crystal; symmetry; system; theory; remark; result
gamma-CsPbI3; Pnma; +1.5% biaxial strain in the (001) plane; r2SCAN; -; "strain energy Es 1.276 meV atom⁻¹; average in-plane normal stress (+ tensile, − compressive) 0.304 GPa"
Ag₅S₄Sb; No. 12; uniaxially strained by +2% along [100], zero transverse strain; PBEsol; -; "strain energy Es 2.794 meV atom⁻¹; applied uniaxial stress (σ > 0 for tension) 2.336 GPa"
Co₂Fe₃Mn₂; No. 8; under +5.4% shear between [010] and [001]; PET-OMat-S (machine-learned potential); -; "strain energy Es 7.413 meV atom⁻¹; shearing stress (τ) 3.893 GPa"
Ta8NbV5; Pm; -1% uniaxial strain along [100]; MACE-MPA-0 (machine-learned potential); -; "strain energy Es 0.540 meV atom⁻¹; applied uniaxial stress (σ > 0 for tension) -1.045 GPa"
As₃Ga₇N₃Sb; No. 44; +1% axial strain in the [100] direction; PBEsol; -; "strain energy Es 0.420 meV atom⁻¹; applied uniaxial stress (σ > 0 for tension) 0.691 GPa"
Ba₃Bi₄Cu₂Mg₂; No. 164; -2% biaxial strain parallel to (0001); PBEsol; -; "strain energy Es 7.291 meV atom⁻¹; average in-plane normal stress (+ tensile, − compressive) -1.694 GPa"
AgO₅Se₂; No. 15; (001) biaxial strain, ε∥ = -4.5%, ε⊥ = 0; rev-vdW-DF2; -; "strain energy Es 18.34 meV atom⁻¹; average in-plane normal stress (+ tensile, − compressive) -4.726 GPa"
B₃ReU; No. 194; +1.6% axial strain in the [112̄0] direction; MACE-MPA-0 (machine-learned potential); -; "strain energy Es 4.297 meV atom⁻¹; applied uniaxial stress (σ > 0 for tension) 7.484 GPa"
stannite-type CuMn2InSe4; I-42m; -1% uniaxial strain along [110]; MACE-MPA-0 (machine-learned potential); -; "strain energy Es 0.319 meV atom⁻¹; applied uniaxial stress (σ > 0 for tension) -0.398 GPa"
Mn2Ge; P63/mmc; +0.75% biaxial strain in the (0001) plane; PBEsol; -; "strain energy Es 1.666 meV atom⁻¹; average in-plane normal stress (+ tensile, − compressive) 3.220 GPa"
LaPdSi₂; No. 63; (001) biaxial strain, ε∥ = +2.25%, ε⊥ = 0; HSE06; -; "strain energy Es 14.24 meV atom⁻¹; average in-plane normal stress (+ tensile, − compressive) 4.872 GPa"
MgZnZr; No. 129; under +1.5% shear between [100] and [001]; PET-MAD-S 1.6 (machine-learned potential); doubtful: it relaxed to a cell whose proportions differ from the given one's by over 8%; "strain energy Es 0.763 meV atom⁻¹; shearing stress (τ) 0.850 GPa"
C3H9ClSi; P21/m; +1.8% shear strain between [001] and [010]; PET-MAD-S 1.6+D3(BJ) (machine-learned potential); -; "strain energy Es 0.052 meV atom⁻¹; shearing stress (τ) 0.081 GPa"
BCCu₂In₂Rh₄; No. 139; under +6.75% shear between [110] and [001]; CHGNet 0.3.0 (machine-learned potential); -; "strain energy Es 2.632 meV atom⁻¹; shearing stress (τ) 0.970 GPa"
AsIn₂P; No. 6; +0.5% biaxial strain parallel to (100); r2SCAN; -; "strain energy Es 0.482 meV atom⁻¹; average in-plane normal stress (+ tensile, − compressive) 0.594 GPa"
AgCo4; I4/m; +3% biaxial strain in the (001) plane, other dimensions held; PET-OMat-S (machine-learned potential); -; "strain energy Es 21.10 meV atom⁻¹; average in-plane normal stress (+ tensile, − compressive) 8.435 GPa"